First-principles data

- CoVO4 in Cmcm: r2SCAN+U mass per unit volume 4.52 g cm⁻³, energy relative to the most stable decomposition products 39 meV atom⁻¹
- Ba8MnFe3S16 in Pm, neutral S vacancy (VS), S-rich: r2SCAN+rVV10 formation energy 0.98 eV
- CoGeO4 (010) in Cmmm: DFT-r2SCAN work function φ 7.95 eV
- Cs20As4PoS15F8 in Cm: HSEsol theoretical band-gap energy (incl. SOC) 2.11 eV, mass per unit volume 3.70 g cm⁻³, energy relative to the most stable decomposition products 61 meV atom⁻¹
- RbSc4B6O2 in R-3m: r2SCAN+rVV10 theoretical energy gap 0.00 eV
- Dy6H in P-31m: DFT-r2SCAN V/N 27.3 Å³/atom
- Na23AuSi12O36 in P1: DFT-HSE06 V/N 13.0 Å³/atom
- NaMg2GaTe4 in Pnma: r2SCAN+rVV10 bulk modulus 15 GPa
- ScWB3 (131) in Cmcm: DFT-r2SCAN surface formation energy 2.63 J/m²
- Mn3Pd6Pb in P4/mmm: DFT-r2SCAN mass per unit volume 10.75 g cm⁻³, energy relative to the most stable decomposition products 4 meV atom⁻¹, energy of cohesion 4.16 eV/atom, electronic DOS g(EF) 0.21 per eV per atom
- Fe2Ti3O8 in P4_32_12: r2SCAN+U magnetic moment per atom 0.00 μ_B/atom
- AgAlF6 in R-3: DFT-r2SCAN maximum local moment m_max 1.01 μB, magnetization 0.25 T, magnetic energy difference ΔE = E_other − EFM (lowest-energy other order) 6 meV per magnetic atom
- La2Hf3NTe2 in I4/mmm: DFT-r2SCAN theoretical energy gap 0.00 eV
- SnO2 in Pbcn: DFT-r2SCAN bulk modulus 196 GPa [experiment: SnO2 (P42/mnm): bulk modulus = 203 GPa (polycrystal, 293 K, adiabatic)]
- ScNiAs in Pnma: DFT-r2SCAN E_form -1.09 eV/atom
- TlAgMg23Cd7O32 (100) in Cm: DFT-r2SCAN (remark: may be polar) surface formation energy 1.21 J/m²